Simulation summary

AgNiO2 (Cmcm)
functional: DFT (LDA)
total magnetic moment per atom: 0.0 Bohr magnetons per atom

monoclinic ZrWAl₆ (C2/m), under biaxial strain of +2% in the (001) plane
functional: SevenNet-l3i5 (machine-learned potential)
energy relative to the unstrained structure: 4.766 meV/atom
mean in-plane stress (negative in compression): 2.344 GPa

pyrite-type nickel disulfide (Pa3̄)
functional: DFT-PBEsol
average DOS within approximately ±0.4 eV of the Fermi level: 0.722 states/eV per atom

cubic Ga₄As (P4̄3m), keeping the Ga₄P lattice
functional: DFT-PBEsol
average DOS within approximately ±0.2 eV of the Fermi level: 0.365 states/eV per atom

WTi3O8 (P2/m)
functional: PET-MAD-S 1.6 (machine-learned potential)
remark: without LO-TO splitting
highest phonon wavenumber at q = 0 (without LO–TO splitting): 731 1/cm

CrF3 (R-3c), +2.4% biaxial strain in the (0001) plane
functional: DFT-PBEsol
maximum local spin moment: 2.375 μ_B
energy relative to the unstrained structure: 2.048 meV/atom
mean in-plane stress (negative in compression): 1.211 GPa
expt.: unstrained CrF3 (R-3c): ordered moment 3 μB (for Cr, 4.2 K)

orthorhombic TiMo (Cmmm), under 12 GPa
functional: rVV10
density of states at the Fermi energy: 1.096 states/eV per atom
Fermi velocity averaged over the Fermi surface: 4.750 10⁵ m/s

hexagonal Mo₂ZrN₃ (P6₃/mmc)
functional: DFT-PBE
average volume per atom: 11 Å³/atom

tetragonal NaAgPdH₄ (P4₂/mmc)
functional: DFT-r2SCAN
remark: doubtful: it includes the strain energy of another functional's geometry
E − E(I4̄m2 ordering): 1.568 meV/atom

tetragonal BaCu₂O₂ (I4₁/amd), -4.5% biaxial (100) strain at constant perpendicular cell length
functional: PW91
directionally averaged hole effective mass (harmonic mean): 0.673 mₑ

trigonal Zn₃SeTe₂ (P3m1)
functional: Stillinger-Weber (force field)
single-crystal elastic constant C44: 25.23 GPa

orthorhombic W₃MoSe₆Te₂ (Pmm2), uniaxial strain ε = +1% along [001]
functional: HSE06@PBE
theoretical band gap E_g: 1.1 eV

Pt2Al3 (P-3m1)
functional: DFT-r2SCAN
average volume per atom: 16 Å³/atom

Sr2TiSnO6 (I4/m), at 8 GPa
functional: GLLB-SC
theoretical band gap E_g: 5.4 eV

trigonal ZnIn₆SiN₈ (P3m1)
functional: mBJ
theoretical smallest direct gap: 0.686 eV

trigonal AgCdCrF₆ (P3̄1c)
functional: PBE+U
formation energy: -2.4 eV atom⁻¹

rhombohedral B₆N₅As (R32), under 4.5 GPa
functional: DFT (LDA)
electron effective mass: 0.62 mₑ

cubic Al₃InP₄ (P4̄3m), under biaxial strain of -0.5% in the (001) plane
functional: PBE+D3
directionally averaged hole effective mass (harmonic mean): 0.354 mₑ
energy relative to the unstrained structure: 0.405 meV/atom
mean in-plane stress (negative in compression): -0.593 GPa

VSiO4 (I41md)
functional: MACE-MPA-0 (machine-learned potential)
lowest zone-center optical phonon frequency (negative if imaginary): 170.2 1/cm

monoclinic MoReSe₄ (Cm)
functional: r2SCAN+D3(BJ)
average volume per atom: 20 Å³/atom

monoclinic Hf₄AuAgAl₆ (C2/m)
functional: DFT-PBE
remark: doubtful: the average over energy may be far from the value at the Fermi level itself, and can even change the other way
average DOS within approximately ±0.4 eV of the Fermi level: 0.647 states/eV per atom

CuSn (P63/mmc), on the lattice of AuSn
functional: PET-OMAD-S (machine-learned potential)
remark: without LO-TO splitting
highest phonon wavenumber at q = 0 (without LO–TO splitting): 115 1/cm

trigonal WAlN₂ (P3m1)
functional: DFT-PBEsol
average volume per atom: 11 Å³/atom

2H-tungsten diselenide, under biaxial strain of +2% in the (0001) plane
functional: PBE+D3(BJ)
lowest zone-center optical phonon frequency (negative if imaginary): 24.68 1/cm
relative permittivity ε_r (electronic contribution, averaged over directions): 13.28

rhombohedral BiSb₃SeTe₅ (R3m), uniaxial strain ε = +1.5% along [11̄00]
functional: PBE+D3(BJ)
remark: doubtful: the gap is so narrow that the bands may be crossed or inverted
theoretical band gap E_g: 0.1 eV

rhombohedral NaLiNb₂O₆ (R3), +4.5% [0001]/[112̄0] shear strain
functional: DFT-PBE
energy relative to the unstrained structure: 1.531 meV/atom
shear stress component: 0.885 GPa

rhombohedral Ti₂Fe₄SnC (R3̄m)
functional: DFT-PBEsol
formation energy: 0.1 eV atom⁻¹

orthorhombic HfVO₄ (Cmmm)
functional: DFT-PBEsol
maximum first-shell Hf–neighbour separation r_max: 2.081 Å

trigonal Al₅GaP₆ (P31m)
functional: optB88-vdW
theoretical smallest direct gap: 2.216 eV

trigonal Pb₂Si₄CGe₅ (P3m1)
functional: r2SCAN+rVV10
unit-cell edge length a: 3.455 Å
lattice constant c: 25.05 Å
D_calc: 5.785 g/cm3
average nearest-neighbour interatomic distance: 2.373 Å
distance from lead to the closest atom in its first coordination shell: 2.459 Å
maximum first-shell Pb–neighbour separation r_max: 3.455 Å

cooperite (platinum(II) sulfide), under biaxial strain of +1% in the (100) plane
functional: DFT-PBEsol
lattice constant c: 6.130 Å
D_calc: 10.20 g/cm3
average nearest-neighbour interatomic distance: 2.314 Å
distance from platinum to the closest atom in its first coordination shell: 2.312 Å
maximum first-shell Pt–neighbour separation r_max: 2.321 Å
strain perpendicular to the (100) plane: -0.975 %
expt.: unstrained PtS (cooperite, P42/mmc): density 10.254 g/cm³ (X-ray); unstrained PtS (cooperite, tetragonal, P42/mmc): a = 3.47, c = 6.11 Å

monoclinic KVSn₃O₈ (Cm)
functional: PBE+U
formation energy: -2.2 eV atom⁻¹